Computed values

1. ZnSnSi2O6 (space group C2/c), (100) in-plane biaxial strain of +1.5%: r²SCAN unit-cell parameter a 10.77 Å, b-axis lattice constant 9.755 Å, c 5.522 Å, crystallographic density Dx 4.118 g/cm3, mean nearest-neighbor separation 1.710 Å, shortest Si–neighbor distance in the first coordination shell 1.612 Å
2. ordered InSe0.75S0.25, 2D sheet: r²SCAN unit-cell parameter a 3.997 Å, b-axis lattice constant 6.919 Å, mean nearest-neighbor separation 2.606 Å, thickness between the outermost atoms 5.373 Å